Computed values

[r²SCAN] zinc-blende AlP, small electron polaron (remark: no self-trapped carrier was found): polaron stabilization energy = 0.00 eV
[r²SCAN] L-Mg2NF, self-localized hole: polaron stabilization energy = 0.33 eV, level position above the VBM = 1.25 eV, structural distortion energy ΔE_dist = 0.92 eV, migration barrier = 0.04 eV
[r²SCAN] alpha-CaSiO3 (space group C2/c, monoclinic), self-localized hole: polaron stabilization energy = 1.05 eV, level position above the VBM = 2.76 eV, structural distortion energy ΔE_dist = 1.71 eV, migration barrier = 0.66 eV
[r²SCAN] SrB2O4 (space group Pbcn, orthorhombic), self-localized hole: polaron stabilization energy = 1.02 eV, level position above the VBM = 2.44 eV, structural distortion energy ΔE_dist = 1.42 eV, migration barrier = 0.42 eV
[r2SCAN+rVV10] SnHPO4 (space group P2_1/c, monoclinic), small electron polaron: polaron stabilization energy = 0.52 eV, energy level below the conduction band minimum = 2.10 eV, structural distortion energy ΔE_dist = 1.58 eV, migration barrier = 0.05 eV
[r2SCAN+rVV10] rhombohedral Sb2Te3 (space group R-3m, rhombohedral), self-localized hole (remark: no self-trapped carrier was found): polaron stabilization energy = 0.00 eV
[r²SCAN] stannite GaZn2CuSe4, self-localized hole (remark: no self-trapped carrier was found): polaron stabilization energy = 0.00 eV
[r2SCAN+rVV10] rhombohedral BS, small electron polaron (remark: no self-trapped carrier was found): polaron stabilization energy = 0.00 eV
[r²SCAN] Ba2Bi2O5 (space group P21/c), self-trapped hole: polaron stabilization energy = 0.38 eV, level position above the VBM = 1.05 eV, structural distortion energy ΔE_dist = 0.67 eV
[r2SCAN+rVV10] GeSiS3 (space group P2_1/c, monoclinic), self-localized hole: polaron stabilization energy = 0.18 eV, level position above the VBM = 0.73 eV, structural distortion energy ΔE_dist = 0.55 eV, migration barrier = 0.13 eV
[r²SCAN] Sr2(NO3)(OH)3 (space group P-62m), self-trapped hole: polaron stabilization energy = 0.91 eV, level position above the VBM = 2.44 eV, structural distortion energy ΔE_dist = 1.53 eV, migration barrier = 0.10 eV
[r²SCAN] Be2RbP3O10 (space group C2/c, monoclinic), self-localized hole: polaron stabilization energy = 0.96 eV, level position above the VBM = 2.38 eV, structural distortion energy ΔE_dist = 1.42 eV, migration barrier = 0.23 eV